First-principles data

formula, symmetry, system, method, remark, result
beta-Ga2O3, C2/m, "carbon-for-oxygen substitution (C_O), threefold (two tetrahedral Ga neighbors) O site, neutral, C relaxed off the site, 1e20 defects/cm³, 300 K, relaxation-time approximation", HSE06 (partly with r²SCAN force constants) + T-matrix and Boltzmann transport, the same calculation in r2SCAN missed its lab check, phonon frequency at 50% cumulative lattice thermal conductivity 2.1 THz; phonon mean free path Λ corresponding to a normalized cumulative thermal conductivity of 50% 79 nm
low-density non-crystalline InGaZnO4 (mass density 5.53 g/cm³), -, "O atom (neighbours Ga at 1.85 Å (which has 4 O), Ga at 1.87 Å (4 O), Zn at 1.96 Å (4 O)), quenched, defect-free, sample ID 4, 1 eV broadening applied, energy calibrant: measured ZnO peak", r²SCAN with half a core hole, not checked against measurements; a learned potential made the glass, "O K-edge XANES peak height (absolute cross section, peak 1 of 3) 1.22 Mb; peak absorption cross section at the oxygen K edge (2nd peak out of 3) 1.05 Mb; O K-edge absorption cross section at the 3rd of 3 peaks 0.74 Mb"